At the r2SCAN level, the barium titanium oxide Ba₂Ti₂O₅ [Pmmm, No. 47] shows a length of lattice vector a of 4.004 Å, a unit-cell parameter b of 4.015 Å, a length of lattice vector c of 8.018 Å, a crystal density of 5.803 g/cm3 and an average nearest-neighbor distance of 2.163 Å.

According to PBEsol, FeCo₄Ni₈ intermetallic [C2/m, No. 12] has a minimum distance from Fe to its nearest neighbors of 2.450 Å and a longest center-to-vertex distance in the Fe coordination polyhedron of 2.461 Å.

According to r2SCAN, MgGeTe₂ [P4/mmm, No. 123] has a cell volume per atom of 26.5 A^3/atom.

At the vdW-DF-cx level, LiNbO3-type ZnTiO₃ [R3c, No. 161] (under uniaxial strain of +1.2% in the [0001] direction) shows a computed bandgap of 3.02 eV. Experimentally, unstrained ZnTiO3 (R-3) has a band gap of 3.06 eV.

According to rMS-RPBEl, Sn2S3Te [P3m1] (+3% uniaxial strain along [1-100]) has a DOS within ~0.2 eV of E_F of 0.238 states/eV per atom.

According to GAM, the cobalt germanide Co₅Ge₃ [Cmmm, No. 65] (+1.2% equibiaxial strain in (010)) has a magnetic moment of 0.21 Bohr magnetons per atom.

According to PBEsol, Cd₂Mg₆S₅Te₃ [P3m1, No. 156] has a CBM effective mass of 0.21 m₀.

At the TASK level, the barium hafnium selenide BaHfSe₃ [Amm2, No. 38] shows a hole effective mass (harmonic mean over directions) of 0.519 m₀ and a median photon energy of the optical transitions of 4.509 eV.